Calculated properties

We ran r2SCAN meta-GGA on In substituting for Al in Sc2Al (P63/mmc) (8.33% In) and found that its mean density of states in a window of roughly ±0.4 eV centred on E$_F$ is 1.023 states/eV per atom.
We ran r2SCAN meta-GGA on Hf$_4$Ti$_4$C$_5$ (R3m, No. 160) (remark: doubtful: the average over energy may be far from the value at the Fermi level itself, and can even change the other way) and found that its mean density of states in a window of roughly ±0.4 eV centred on E$_F$ is 0.435 states/eV per atom.
When TaMo$_{15}$ (Pm$\bar{3}$m, No. 221) is calculated with HSE06 hybrid DFT, the mean density of states in a window of roughly ±0.4 eV centred on E$_F$ is 0.426 states/eV per atom.
We ran HSE06 hybrid DFT on a Cu dopant on an Au site (site 2 of 2) in SrAuAs (P$\bar{6}$m2, No. 187) (1-in-12 replacement) and found that its mean density of states in a window of roughly ±0.4 eV centred on E$_F$ is 0.077 states/eV per atom.
We ran HSE06 hybrid DFT on MgY2AlN (P4/mmm) and found that its mean density of states in a window of roughly ±0.4 eV centred on E$_F$ is 0.134 states/eV per atom.
We ran HSE06 hybrid DFT on Hf3Zr3ZnBi2 (P31m) and found that its mean density of states in a window of roughly ±0.4 eV centred on E$_F$ is 0.438 states/eV per atom.
We ran DFT-LDA on Sn2GeSi (P63mc) and found that its mean density of states in a window of roughly ±0.4 eV centred on E$_F$ is 0.234 states/eV per atom.
We ran HSEsol on a neutral Ag vacancy (next to 8 Ag and 4 Au) in Au2Ag7InSn2 (Amm2) (36-atom cell) (remark: doubtful) and found that its mean density of states in a window of roughly ±0.4 eV centred on E$_F$ is 0.265 states/eV per atom.
We ran DFT-LDA on CsCl-type PdIn and found that its mean density of states in a window of roughly ±0.4 eV centred on E$_F$ is 0.336 states/eV per atom.
When a neutral Pd vacancy (next to 6 Ag, 2 Mg and 4 Pd) in MgPd$_6$Ag$_5$ (C2/m, No. 12) (36-atom simulation cell) is calculated with r2SCAN meta-GGA, the mean density of states in a window of roughly ±0.4 eV centred on E$_F$ is 0.398 states/eV per atom.
When a neutral Ag vacancy (5-fold site) in SrAg$_4$ (I4/mmm, No. 139) (25-atom simulation cell) is calculated with DFT (PBEsol), the mean density of states in a window of roughly ±0.4 eV centred on E$_F$ is 0.362 states/eV per atom.
We ran HSE06 hybrid DFT on a neutral Yb-on-Zn antisite (site 1 of 3) in YbZn11 (I41/amd) (24-atom cell) and found that its mean density of states in a window of roughly ±0.4 eV centred on E$_F$ is 0.177 states/eV per atom.
We ran optB88-vdW on Cu$_4$ZnCoPb$_2$Se$_8$ (Amm2, No. 38) and found that its mean density of states in a window of roughly ±0.4 eV centred on E$_F$ is 0.480 states/eV per atom, its electron spin polarization in an energy window around E$_F$ is 1.93 % and its maximum site-projected spin moment is 1.162 Bohr magnetons.
We ran rev-vdW-DF2 on a neutral Al-on-Ni antisite in NiAl$_{12}$ (Im$\bar{3}$, No. 204) (52-atom simulation cell) and found that its mean density of states in a window of roughly ±0.4 eV centred on E$_F$ is 0.380 states/eV per atom.
When MnCoPd$_2$Ni$_8$ (I4mm, No. 107) is calculated with DFT-LDA, the mean density of states in a window of roughly ±0.4 eV centred on E$_F$ is 1.544 states/eV per atom, the electron spin polarization in an energy window around E$_F$ is -38.87 % and the maximum site-projected spin moment is 3.158 Bohr magnetons.
When a neutral Cu vacancy (site 3 of 4) in PtPd2Cu9 (P4/mmm) (48-atom cell) is calculated with r2SCAN meta-GGA, the mean density of states in a window of roughly ±0.4 eV centred on E$_F$ is 0.392 states/eV per atom.
We ran HSE06 hybrid DFT on Hf$_3$Se (Cmcm, No. 63) and found that its mean density of states in a window of roughly ±0.4 eV centred on E$_F$ is 0.463 states/eV per atom.
When a neutral Ti vacancy in Ti2Pd5 (P-1) (28-atom cell) is calculated with DFT (PBEsol), the mean density of states in a window of roughly ±0.4 eV centred on E$_F$ is 0.732 states/eV per atom.
When Si substituting for Ge (site 4 of 12) in SnGe3 (Cm) (1 in 36) is calculated with HSE06 hybrid DFT, the mean density of states in a window of roughly ±0.4 eV centred on E$_F$ is 0.035 states/eV per atom.
When PtPd$_3$Te$_8$ (C2/m, No. 12) is calculated with rev-vdW-DF2, the mean density of states in a window of roughly ±0.4 eV centred on E$_F$ is 0.454 states/eV per atom.
We ran BEEF-vdW on Sb substituting for Ta in AlB2-type TaB2 (P6/mmm) (6.25% Sb) and found that its mean density of states in a window of roughly ±0.4 eV centred on E$_F$ is 0.329 states/eV per atom.
When a Ga dopant on a vanadium site in MoVSe$_4$ (P$\bar{3}$m1, No. 164) (1-in-6 replacement) is calculated with rVV10, the mean density of states in a window of roughly ±0.4 eV centred on E$_F$ is 0.356 states/eV per atom, the electron spin polarization in an energy window around E$_F$ is 10.01 %, the net spin magnetic moment per cell is 4.575 Bohr magnetons and the maximum site-projected spin moment is 0.963 Bohr magnetons.
When a neutral Ni vacancy (site 2 of 3) in CrNi$_7$ (P4/mmm, No. 123) (32-atom simulation cell) is calculated with DFT (PBEsol), the mean density of states in a window of roughly ±0.4 eV centred on E$_F$ is 1.584 states/eV per atom, the net spin magnetic moment per cell is 0.293 Bohr magnetons and the maximum site-projected spin moment is 1.217 Bohr magnetons.
We ran LDA+SOC on Mg$_4$Au$_5$Cu (P4/mmm, No. 123) and found that its mean density of states in a window of roughly ±0.4 eV centred on E$_F$ is 0.281 states/eV per atom.